Task: estimate the GGA-PBEsol result for Ca2Co4B4ON (space group Cmmm) (uniaxial [100] strain of -2.4%).
Answer: electronic DOS in a window of about ±0.4 eV centered on the Fermi energy 0.502 states/eV per atom, strain energy 6.249 meV atom⁻¹ and longitudinal stress in uniaxial tension (+) or compression (−) -8.569 GPa

Q: What does GGA-PBEsol give for RbCdSbCl6 (space group P312) (remark: doubtful)?
A: The harmonic mean of the directional hole effective masses is 5.573 m₀.

Q: What does GGA-PBEsol give for Rb2SrO2 (space group P-3m1)?
A: The GH is 6.20 GPa, the polycrystalline Young's modulus (Hill) is 15.52 GPa, the stiffness matrix element C11 is 57.43 GPa, the stiffness matrix element C12 is 13.03 GPa and the stiffness matrix element C13 is 1.52 GPa.

Q: What does GGA-PBEsol give for RuCo3Al4 (space group P4/mmm)?
A: The lowest ω_opt(Γ) (< 0 if imaginary) is 119.0 cm^-1.

Task: estimate the CHGNet 0.3.0 (machine-learned potential) result for SnGeSi6 (space group Pm) (strained +2.25% in shear between [100] and [001]) (remark: without LO-TO splitting).
Answer: ω_max(Γ) 376 cm^-1

Q: What does PET-OMat-S (machine-learned potential) give for ZrMnCoGe (space group F-43m)?
A: The lowest ω_opt(Γ) (< 0 if imaginary) is 193.2 cm^-1.

Q: What does HISS+SOC give for SnGe3Si8 (space group P3m1)?
A: The atomic volume is 21.5 Å³/atom.

Task: estimate the optB88-vdW result for Hf3S2SeTe3 (space group R3) (-1% (0001) biaxial strain).
Answer: electronic DOS in a window of about ±0.2 eV centered on the Fermi energy 0.176 states/eV per atom

Task: estimate the RPA@r2SCAN result for LaRh2B2N (space group I4/mmm).
Answer: formation energy -0.94 eV/atom

Task: estimate the MS-B86bl result for BaNiZnAs2 (space group I-4m2).
Answer: atomic volume 21.3 Å³/atom

Task: estimate the r2SCAN+D3(BJ)-ATM result for Sr2ZrSnO6 (space group C2/m).
Answer: atomic volume 13.5 Å³/atom

Q: What does HSE give for B5N2Sb2As (space group Cm)?
A: The calculated bandgap is 0.00 eV.